compound & symmetry & system & theory & remark & ΔE_sub [eV] \\
\hline
GaP & - & arsenic-for-phosphorus substitution, 1 in every 16 substituted & PBE & - & 0.2 \\
beta-InSe & P63/mmc & arsenic-for-selenium substitution, 1 in every 16 substituted & PBE+D3 & doubtful: it includes the strain energy of another functional's geometry & 1.5 \\
MgLi2Si & P-43m & arsenic-for-silicon substitution, 1 in every 8 substituted & PBE & doubtful: it includes the strain energy of another functional's geometry & -0.9 \\
Pt & - & substitutional palladium, 1 in every 27 substituted & PET-OMAD-S (machine-learned potential) & - & -0.1 \\
WNbSe4 & P-6m2 & gallium-for-tungsten substitution, 1 in every 4 substituted & PBE+D3(BJ) & - & 3.3 \\
TiSnBa2O6 & Fm-3m & hafnium-for-tin substitution, 1 in every 4 substituted & r2SCAN+rVV10 & doubtful: it includes the strain energy of another functional's geometry & -5.9 \\
GaAl2Sb3 & P3m1 & Si substituting for Sb (next to 1 Al and 3 Ga), 1 in 12 & PET-OMat-S (machine-learned potential) & - & 0.7 \\
LiIO3 & P3 & tungsten-for-iodine substitution, 1 in every 6 substituted & LDA & doubtful: it includes the strain energy of another functional's geometry & -5.3 \\